DFT results

At the r²SCAN on HSE06 geometries level, Ti on Hf's site next to interstitial Li in monoclinic HfO2 [P21/c] (charge -1, spin 1, about C1 symmetry) shows a N↑ − N↓ summed over all Hf atoms of 0.17 electrons, a N↑ − N↓ summed over all Li atoms of 0.04 electrons, a N↑ − N↓ summed over all O atoms of 0.29 electrons and a N↑ − N↓ summed over all Ti atoms of 1.50 electrons.